First-principles data

## Sn$_{3}$ZrS$_{7}$Se [#156]
LDA results
remark: doubtful: it includes the strain energy of another functional's geometry
energy of formation: -0.78 eV per atom

## Zr7TiN4 [Imm2]
r²SCAN results
energy of formation: -1.37 eV per atom

## HgLi$_{2}$SiTe$_{4}$ [#121]
r²SCAN results
energy of formation: -0.54 eV per atom

## Ba2ZrTiO6 [Fm-3m]
r²SCAN+D3(BJ)-ATM results
energy of formation: -3.55 eV per atom

## AlSnKF$_{6}$ [#1]
r²SCAN results
remark: doubtful: this method may have relaxed the cell to another structure than the given one
energy of formation: -3.21 eV per atom

## CuRh$_{2}$Hf$_{3}$ [#123]
r²SCAN results
energy of formation: -0.64 eV per atom

## In$_{2}$Ru [#70]
GGA-PBEsol results
energy of formation: 0.03 eV per atom

## Sr2TiPbO6 [Fm-3m]
MACE-MPA-0 (machine-learned potential) results
energy of formation: -2.52 eV per atom

## In2GaAlN4 [R3m]
BLYP results
remark: doubtful: it includes the strain energy of another functional's geometry
energy of formation: -0.28 eV per atom

## AlInS$_{3}$ [#9]
LDA results
energy of formation: -0.93 eV per atom

## Pd$_{3}$Si$_{2}$ [#164]
GGA-PBEsol results
energy of formation: -0.54 eV per atom

## ZnSr$_{2}$O$_{3}$ [#62]
r²SCAN results
energy of formation: -2.54 eV per atom

## β-cristobalite silica [#122]
r²SCAN results
energy of formation: -3.05 eV per atom
measured: SiO2 (alpha, P3121): formation enthalpy -910.94 kJ/mol (298 K)

## Ba3Y [Fm-3m]
GGA-PBEsol results
energy of formation: 0.19 eV per atom

## InSc$_{2}$C [#166]
LDA results
remark: doubtful: it includes the strain energy of another functional's geometry
energy of formation: -0.60 eV per atom

## zinc metagermanate [#51]
r²SCAN+rVV10 results
energy of formation: -1.73 eV per atom

## TiHfNbC3 [Imm2]
GGA-PBEsol results
energy of formation: -0.86 eV per atom

## BaCsAs [#129]
r²SCAN results
energy of formation: -0.96 eV per atom

## AgGeSb [#186]
r²SCAN results
energy of formation: 0.26 eV per atom

## Al$_{3}$CoRh$_{2}$ [#123]
PET-OMat-S (machine-learned potential) results
energy of formation: -0.92 eV per atom

## SnMn$_{4}$Y$_{2}$Si$_{3}$ [#38]
SevenNet-l3i5 (machine-learned potential) results
energy of formation: -0.53 eV per atom

## ordered Mg$_{0.5}$Cd$_{0.5}$Se [#115]
SCAN results
remark: doubtful: it includes the strain energy of another functional's geometry
energy of formation: -1.07 eV per atom

## ScY$_{2}$MgC [#123]
PET-MAD-S 1.6 (machine-learned potential) results
energy of formation: -0.38 eV per atom

## AlGa$_{2}$PAs$_{2}$ [#8]
GGA-PBEsol results
energy of formation: -0.38 eV per atom

## Au$_{2}$B [#194]
GGA-PBEsol results
energy of formation: 0.45 eV per atom

## Pd$_{4}$Ca$_{2}$SiGeP$_{2}$ [#38]
HSE06 results
energy of formation: -0.93 eV per atom

## Cr$_{2}$Ta$_{3}$ [#166]
RPA@r²SCAN results
energy of formation: 0.01 eV per atom

## In2Sc3N5 [C2/m]
HSE06 results
energy of formation: -1.12 eV per atom

## Sn$_{2}$Pb$_{3}$S$_{2}$Se$_{3}$ [#160]
SevenNet-0 (machine-learned potential) results
energy of formation: -0.50 eV per atom

## MgScAgNi [F-43m]
SOGGA results
energy of formation: -0.24 eV per atom

## Al$_{5}$N$_{2}$Sb$_{3}$ [#44]
r²SCAN results
energy of formation: -0.39 eV per atom

## Ru$_{2}$ScGeP [#107]
GGA-PBEsol results
energy of formation: -0.82 eV per atom